Calculated properties

Si in place of C close to the boundary between the SiO2 film and the 4H-SiC(11-20) substrate, on the 4H-SiC side, 2.0 Å from interface 2, site with 4 Si nearest neighbors
functional: TASK
remark: one site in one model; one charge is only metastable; the same calculation in HSE06 missed its lab check
transition level above valence band of 4H-SiC (0/-1): 3.09 eV